Computed values

rev-vdW-DF2 run on (101)-oriented alpha-cristobalite SiO2 with 4.9 Q3 Si-OH surface sites per nm², band of the rock of CH3 bonded to N (mixed with the antisymmetric N-C stretch of CH3 bonded to N; the 2nd highest in wavenumber of 3 such; 8 modes per cell) at the reacting site after the step O-H* + Mo(NMe2)4 → O-Mo(NMe2)3* + HNMe2, in-plane cell area of 1.6 nm² (remark: such values missed their lab check in r2SCAN+rVV10; the product may have lower forms) finished: harmonic wavenumber (intensity-weighted mean) = 1031 cm-1